First-principles data

compound	space group	system	theory	remark	surface formation energy [J/m2]	lab value
dhcp Cu	-	(0001) surface, 10.5 Å film	DFT-PBE	-	1.30	Cu (Fm-3m): mean surface energy = 1.725 J/m² (crystal-vapor)
C40 CrSi2	P6_222	(0001) surface, 10.6 Å film	PET-OMat-S (machine-learned potential)	-	1.64	-
SeTi	P6_3/mmc	(10-10) surface, 8.7 Å film	DFT-PBEsol	-	1.09	-
rock-salt HfC	Fm-3m	(110) surface, 6.5 Å film	DFT-PBE	doubtful: it includes the strain energy of another functional's geometry	3.60	HfC (phase not stated): mean surface energy = 1.825 J/m² (1773 K, multiphase equilibrium)
SnSSe	Imma	(110) surface, 8.0 Å film	LAK	doubtful: it includes the strain energy of another functional's geometry	0.30	-
Cd2MgS3	Imm2	(010) surface, 6.1 Å film	PET-OMAD-S (machine-learned potential)	-	0.47	-
L10 AuCu	-	(110) surface, 12.3 Å film	DFT-r2SCAN	doubtful: it includes the strain energy of another functional's geometry	1.29	-
GaInO4Zn	R3m	(11-20) surface, 8.2 Å film	DFT-PBEsol	doubtful: it includes the strain energy of another functional's geometry	1.12	-
vacancy-ordered double perovskite Cl6Cs2Te	-	(111) surface, 18.1 Å film	optB88-vdW	doubtful: it includes the strain energy of another functional's geometry	0.18	-
MoNaO2	R-3m	(11-20) surface, 7.1 Å film	DFT-r2SCAN	-	1.26	-
Rh2O3(II)-type In2O3	-	(010) surface, 8.3 Å film	MACE-MPA-0 (machine-learned potential)	-	1.28	-
rock-salt SeSn	-	(001) surface, 12.0 Å film	DFT (LDA)	doubtful: it includes the strain energy of another functional's geometry	0.29	-
Fe3Si	Pm-3m	(111) surface, 8.3 Å film	DFT-PBE	-	1.85	-
Sc2TiSiO7	Cm	(010) surface, 8.7 Å film	SevenNet-0 (machine-learned potential)	-	1.17	-
Si2Sr	P4_332	(001) surface, 8.1 Å film	revTPSS	doubtful: it includes the strain energy of another functional's geometry	0.91	-
β-Ga2O3	C2/m	(100) surface, 18.2 Å film	DFT-r2SCAN	doubtful: it includes the strain energy of another functional's geometry	0.73	-